Simulation summary

Mo2S7SeTa2 (Cm, no. 8)
functional: r²SCAN+D3(BJ)
average distance from Ta to its 6 nearest neighbors: 2.457 Å

In2TaNbO8 (P2)
functional: r²SCAN
average distance from Ta to its 6 nearest neighbors: 2.005 Å
average distance from Nb to its 6 nearest neighbors: 2.008 Å

CsLi3Nb2S12Ta2 (C2/m, no. 12)
functional: HSE
average distance from Ta to its 6 nearest neighbors: 2.434 Å
average distance from Nb to its 6 nearest neighbors: 2.438 Å

C8Hf3Ta3W2 (P2/m, no. 10)
functional: r²SCAN
average distance from Ta to its 6 nearest neighbors: 2.255 Å
average distance from Hf to its 6 nearest neighbors: 2.266 Å

F18NbTa2Zn3 (Immm, no. 71)
functional: r²SCAN
average distance from Ta to its 6 nearest neighbors: 1.968 Å

C8HfMo2TaZr4 (C2/m, no. 12)
functional: r²SCAN
average distance from Ta to its 6 nearest neighbors: 2.240 Å
average distance from Hf to its 6 nearest neighbors: 2.272 Å

C8MoNb2Ta5 (Pm, no. 6)
functional: r²SCAN
average distance from Ta to its 6 nearest neighbors: 2.262 Å
average distance from Mo to its 6 nearest neighbors: 2.228 Å

Sc8TaSbS4 (Amm2)
functional: r²SCAN
average distance from Ta to its 6 nearest neighbors: 2.917 Å